First-principles data

| Crystal | Case | Method | Remark | Si 2p chemical shift from the average binding energy in the bulk-like region of the elemental Si [eV] |
|---|---|---|---|---|
| SiO₂-covered Si(001) (model #4) | Si atom (bonded to 4 O at 1.61 to 1.63 Å; 1.9 Å into the amorphous SiO2 from the interface) in a stack | HSE06 ΔSCF | atoms' shifts narrowly missed their lab check; one small model of the interface; the frozen core made Si's shifts 12% too large in test molecules; includes this model's interface dipole | 3.62 |